Bi4Hg3CdAs4 (No. 156) / PBEsol / C33 49.87 GPa / C44 18.80 GPa / maximum zone-centre phonon frequency ω_max of the modelled cell 158.8 cm⁻¹ / ΔH_mix relative to HgBiAs (P3m1) and CdBiAs (P3m1) 1.135 meV/atom / Poisson's ratio from the Hill-averaged bulk and shear moduli 0.326 / polycrystalline longitudinal sound velocity 2.534 km/s